Simulation summary

Crystal  Symmetry  Case  Method  Result
LiNbO2  P63/mmc, No. 194  -  r2SCAN meta-GGA  formation enthalpy -2.61 eV per atom
LiNbO3-type O3SnZn  R3c, No. 161  -  r²SCAN, averaged at 300 K  average hole effective mass 3.38 m_e
BGaO2Te  C2, No. 5  -  r2SCAN meta-GGA  calculated density 3.99 g/cm^3; decomposition energy ΔEd (compound minus competing phases) 93 meV/atom; cohesive energy 5.07 eV per atom
KNaO4Te  Pmc21, No. 26  -  r2SCAN meta-GGA  formation enthalpy -1.51 eV per atom
Cl2LiRb  P3121, No. 152  -  r2SCAN meta-GGA  low-frequency dielectric constant 5.0
Zr3InN  Pm-3m  -  r2SCAN meta-GGA  volume 18.3 A^3/atom
Li4CrO5  C2/c  -  r2SCAN meta-GGA  calculated density 2.82 g/cm^3; decomposition energy ΔEd (compound minus competing phases) 22 meV/atom; cohesive energy 4.47 eV per atom
AuIrTh  P4/nmm, No. 129  -  r2SCAN meta-GGA  calculated density 16.09 g/cm^3; cohesive energy 6.36 eV per atom; DOS at EF 0.387 per eV per atom
Na2PbSn  R3m, No. 160  -  r²SCAN+rVV10  calculated electronic band gap 0.00 eV
AlLiMg4P4  C2/m, No. 12  gap: HSE06, wavelength: 589, thickness: 500  an independent-particle absorption spectrum (r²SCAN, shifted to HSE06's gap)  calculated offset of the absorption edge above Eg 1.24 eV; n(589 nm) 3.15; birefringence at a wavelength of 589 nm 0.171
BrH3Ra2  P-3m1, No. 164  -  HSE06 hybrid DFT  calculated electronic band gap 3.40 eV
AgNa3S2  Ibam, No. 72  -  HSE06 hybrid DFT  calculated electronic band gap 3.23 eV
Cu4S4Ti  I-42m, No. 121  -  Boltzmann equation in r²SCAN  proportion of κL due to wave-like phonon tunnelling at 300 K (Boltzmann equation, r2SCAN) 4 %; r2SCAN direction-averaged lattice thermal conductivity κL at 300 K 3.7 W/(m K); ratio of maximum to minimum directional lattice thermal conductivity at 300 K from the Boltzmann transport equation with the r2SCAN functional 1.32; lattice contribution to the thermal conductivity along the least conducting axis at 300 K, calculated by solving the BTE with the r²SCAN functional 3.02 W/(m K); r2SCAN Boltzmann-equation mean phonon linewidth relative to frequency at 300 K 3.2 %
Ac2O2Te  I4/mmm, No. 139  -  r2SCAN meta-GGA  me* 0.45 m_e
Ba2H6Mg  P-3m1, No. 164  -  r2SCAN meta-GGA  formation enthalpy -0.57 eV per atom
Y2PaCH4  R3m, No. 160  -  DFT (PBEsol)  thermal pressure coefficient at 300 K (PBEsol) 1.93 MPa/K; magnitude of the average linear CTE at 300 K from PBEsol 6.1 ppm/K
Al2Mg6Rh  P-62m, No. 189  -  r2SCAN meta-GGA  magnetic moment 0.00 Bohr magnetons per atom
LaRhGeSi  Cmcm  -  PBEsol, fully quasi-harmonic  average linear CTE at 300 K from full quasi-harmonic PBEsol calculations 9.3 ppm/K
As3Ca2Mn4P  P4mm, No. 99  -  r²SCAN+rVV10  me* 0.87 m_e
BiI3Xe  R3m, No. 160  -  r²SCAN+rVV10  calculated density 5.08 g/cm^3; cohesive energy 1.70 eV per atom
CsCuS3Sn  P2221, No. 17  -  r2SCAN meta-GGA  formation enthalpy -0.73 eV per atom
BaCdSb2Sr  Cmc21, No. 36  -  r²SCAN+rVV10  volume 35.0 A^3/atom
rhombohedral O3PbZr  R3c, No. 161  -  DFT (PBEsol)  algebraically smallest principal piezoelectric strain constant under a polar-axis field 5.4 pC/N; max. thickness-shear k² 39.7 %; maximum e31,f 4.62 C/m²; maximum piezoelectric energy-harvesting FOM (e31,f)²/(ε_0ε_r) 18.4 GPa
AlAsCl6  P-3  -  an optimally tuned hybrid with spin-orbit coupling  calculated electronic band gap 6.53 eV